First-principles data

crystal & symmetry & theory & result \\
\hline
Na$_2$Mn$_2$TiS$_6$ & C2/m, monoclinic & r2SCAN meta-GGA & average Na Bader charge 0.86 e; average Mn Bader charge 1.35 e; average Ti Bader charge 1.91 e; average S Bader charge -1.05 e \\
Y$_5$PTe$_5$ & C2/m, monoclinic & r²SCAN+rVV10 & average Y Bader charge 1.77 e; average P Bader charge -2.07 e; average Te Bader charge -1.35 e \\
Sc$_4$MgGa$_5$ & P4/mmm, tetragonal & r2SCAN meta-GGA & average Sc Bader charge 1.37 e; average Mg Bader charge 1.57 e; average Ga Bader charge -1.41 e \\
CsPaBr6 & R-3m & r²SCAN+rVV10 & average Cs Bader charge 0.92 e; average Pa Bader charge 2.43 e; average Br Bader charge -0.56 e \\
Ti$_3$AsN & Cmcm, orthorhombic & r2SCAN meta-GGA & average Ti Bader charge 1.25 e; average As Bader charge -1.84 e; average N Bader charge -1.92 e \\
SI2O6 & C2/c & r²SCAN+rVV10 & average S Bader charge 4.03 e; average I Bader charge 1.69 e; average O Bader charge -1.23 e \\
Ag$_2$CdSiTe$_3$Se & Cm, monoclinic & r²SCAN+rVV10 & average Ag Bader charge 0.19 e; average Cd Bader charge 0.67 e; average Si Bader charge 1.22 e; average Te Bader charge -0.45 e; average Se Bader charge -0.90 e \\
CsLiCeTe$_3$ & P2$_1$/m, monoclinic & r²SCAN+rVV10 & average Cs Bader charge 0.79 e; average Li Bader charge 0.87 e; average Ce Bader charge 1.69 e; average Te Bader charge -1.12 e \\
C6H16CaN14O10 & P-1 & r²SCAN+rVV10 & average Ca Bader charge 1.68 e; average C Bader charge 1.33 e; average O Bader charge -1.25 e; average N Bader charge -0.52 e; average H Bader charge 0.63 e \\
ScInGe & Cmcm, orthorhombic & r2SCAN meta-GGA & average Sc Bader charge 1.49 e; average In Bader charge -0.12 e; average Ge Bader charge -1.36 e \\
potassium hexachloroplatinate & I4/m, no. 87 & r²SCAN+rVV10 & average K Bader charge 0.88 e; average Pt Bader charge 1.06 e; average Cl Bader charge -0.47 e \\
LaYW$_2$C$_3$ & Cm, monoclinic & r2SCAN meta-GGA & average La Bader charge 1.45 e; average Y Bader charge 1.74 e; average W Bader charge 1.01 e; average C Bader charge -1.74 e \\
CaPd3P & Aea2 & r2SCAN meta-GGA & average Ca Bader charge 1.46 e; average Pd Bader charge -0.40 e; average P Bader charge -0.27 e \\
NaBa$_3$Gd$_3$Si$_6$O$_{20}$ & Ama2, orthorhombic & r2SCAN meta-GGA & average Na Bader charge 0.90 e; average Ba Bader charge 1.66 e; average Gd Bader charge 2.23 e; average Si Bader charge 3.31 e; average O Bader charge -1.62 e \\
Zr2Pd3Si4 & Cmce & r2SCAN meta-GGA & average Zr Bader charge 1.50 e; average Pd Bader charge -1.02 e; average Si Bader charge 0.01 e \\
C$_2$H$_2$CuN$_3$ & P$\bar{1}$, triclinic & r²SCAN+rVV10 & average Cu Bader charge 0.68 e; average C Bader charge 1.07 e; average N Bader charge -1.00 e; average H Bader charge 0.09 e \\
LaBi$_2$O$_4$At & P4/mmm, tetragonal & r2SCAN meta-GGA & average La Bader charge 2.19 e; average Bi Bader charge 1.80 e; average O Bader charge -1.30 e; average At Bader charge -0.58 e \\
TiRuIrGa & F$\bar{4}$3m, cubic & r2SCAN meta-GGA & average Ti Bader charge 1.55 e; average Ru Bader charge -0.68 e; average Ir Bader charge -1.41 e; average Ga Bader charge 0.55 e \\
AmAu4 & #139 & r2SCAN meta-GGA & average Am Bader charge 1.49 e; average Au Bader charge -0.37 e \\
Li$_4$GaF$_7$ & F$\bar{4}$3m, cubic & r2SCAN meta-GGA & average Li Bader charge 0.91 e; average Ga Bader charge 2.21 e; average F Bader charge -0.83 e \\
Y$_2$Rh$_3$Ir$_2$B$_4$ & Fmmm, orthorhombic & r2SCAN meta-GGA & average Y Bader charge 1.80 e; average Rh Bader charge -0.65 e; average Ir Bader charge -0.65 e; average B Bader charge -0.09 e \\
TiPtZnAl & F$\bar{4}$3m, cubic & r2SCAN meta-GGA & average Ti Bader charge 1.43 e; average Pt Bader charge -2.66 e; average Zn Bader charge -0.44 e; average Al Bader charge 1.66 e \\
Sr$_3$Zn$_2$Ge$_3$ & Cmcm, orthorhombic & r2SCAN meta-GGA & average Sr Bader charge 1.32 e; average Zn Bader charge -0.14 e; average Ge Bader charge -1.23 e \\
K2Zn5As4 & Cmcm & r2SCAN meta-GGA & average K Bader charge 0.79 e; average Zn Bader charge 0.54 e; average As Bader charge -1.06 e \\
Sc$_2$Zn$_3$ & Cmcm, orthorhombic & r2SCAN meta-GGA & average Sc Bader charge 1.44 e; average Zn Bader charge -0.96 e \\
VFe2Ni & P4/mmm & r2SCAN meta-GGA & average V Bader charge 0.96 e; average Fe Bader charge -0.14 e; average Ni Bader charge -0.68 e \\
Pd$_2$CuIn$_3$ & P4/mmm, tetragonal & r2SCAN meta-GGA & average Pd Bader charge -0.62 e; average Cu Bader charge -0.19 e; average In Bader charge 0.48 e \\
MgHf$_2$Zr$_6$ & P$\bar{6}$m2, hexagonal & r2SCAN meta-GGA & average Mg Bader charge 1.07 e; average Hf Bader charge -0.15 e; average Zr Bader charge -0.06 e \\
UAsTe & I4/mmm, tetragonal & r2SCAN meta-GGA & average U Bader charge 1.68 e; average As Bader charge -0.71 e; average Te Bader charge -0.97 e \\
CaMg$_2$AsN & P4/mmm, tetragonal & r2SCAN meta-GGA & average Ca Bader charge 1.39 e; average Mg Bader charge 1.64 e; average As Bader charge -2.26 e; average N Bader charge -2.41 e \\
Mg$_4$Pd$_5$Sn$_4$ & R3m, rhombohedral & r2SCAN meta-GGA & average Mg Bader charge 1.59 e; average Pd Bader charge -1.31 e; average Sn Bader charge 0.05 e \\
LiSrPuCl$_6$ & P$\bar{3}$1c, trigonal & r²SCAN+U & average Li Bader charge 0.92 e; average Sr Bader charge 1.66 e; average Pu Bader charge 2.08 e; average Cl Bader charge -0.78 e \\